crystal	space group	system	theory	remark	principal ²⁹Si hyperfine value (smallest in size) [MHz]	principal ²⁹Si hyperfine value (middle in size) [MHz]	principal ²⁹Si hyperfine value (largest in size) [MHz]
quartz (SiO₂)	P3₂21, trigonal	Ga_Si–Mg_Si, charge 0, spin 1/2, about C1 symmetry, nucleus: Si with 4 O at 1.60 to 1.62 Å, 3.58 Å from the atom with the most spin	HSE06	the isotropic part lacks core polarization	-0.35	0.52	0.60
β-Si₃N₄	P6₃/m, hexagonal	Mg_Si–Oᵢ, charge -1, spin 1/2, about Cs symmetry, nucleus: Si with 4 N at 1.72 to 1.75 Å, 2.76 Å from the atom with the most spin	HSE06	the isotropic part lacks core polarization	0.59	2.15	2.42
4H-SiC	P63mc	Mg on Si's site next to P on C's site, 4H polytype, charge +1, spin 1, on the quasi-cubic site of C and the quasi-cubic site of Si, about Cs symmetry, nucleus: Si with 4 C at 1.86 to 1.92 Å, 1.89 Å from the atom with the most spin, mean of 2 alike	HSE06	the isotropic part lacks core polarization	10.6	13.4	13.8
sinoite (Si₂N₂O)	-	C_N–C_N, charge -1, spin 1/2, about C1 symmetry, nucleus: Si with 1 O at 1.64 Å, 2 N at 1.72 to 1.73 Å and 1 C at 1.79 Å, 1.79 Å from the atom with the most spin	HSE06	the isotropic part lacks core polarization	29.3	33.3	34.2
wurtzite AlN	P63mc	Ge on Al's site next to Si on Al's site, charge +1, spin 1/2, about Cs symmetry, nucleus: Si with 4 N at 1.72 to 1.80 Å, part of the defect, 3.22 Å from the atom with the most spin	HSE06	this charge is never the stable one; the isotropic part lacks core polarization	2.27	2.50	-7.29
diamond cubic Si	Fd-3m	Ga on Si's site next to interstitial Cr, charge +1, spin 2, about Cs symmetry, nucleus: Si with 4 Si at 2.33 to 2.36 Å, 4.85 Å from the atom with the most spin, mean of 2 alike	HSE06	the isotropic part lacks core polarization	-4.83	-4.96	-5.91
InP	-	Si_P defect, charge 0, spin 1/2, about Cs symmetry, nucleus: Si with 4 In at 2.55 to 2.65 Å, part of the defect and with the most spin	HSE06	sensitive to the k-mesh; the isotropic part lacks core polarization	30.8	31.2	-69.3
hexagonal La₂O₃	-	Si_La–Y_La, charge 0, spin 1/2, about Cs symmetry, nucleus: Si with 4 O at 1.64 to 1.68 Å, 1 Y at 3.19 Å and 2 La at 3.24 Å, part of the defect, 3.19 Å from the atom with the most spin	HSE06	this charge is never the stable one; the isotropic part lacks core polarization	-16.4	-16.6	-17.6
zincblende SiGe	F4̄3m, cubic	S_Si defect, an ordered alloy, charge +1, spin 1/2, about Td symmetry, nucleus: Si with 4 Ge at 2.39 to 2.41 Å, 2.39 Å from the atom with the most spin, mean of 12 alike	HSE06	the isotropic part lacks core polarization	3.52	3.98	4.49